Calculated properties

[rev-vdW-DF2] Br_Al in NiAl(100) (Al termination, depth 2.9 Å) (remark: run without spin, though it may be magnetic): height of the bromine atom over the uppermost atoms of the pristine surface = -3.03 Å, Br displacement from the ideal lattice site = 0.18 Å, closest bromine–nickel contact distance = 2.49 Å, closest bromine–aluminum contact distance = 2.78 Å, Bader charge on Br = -0.54 e, maximum host-atom displacement = 0.28 Å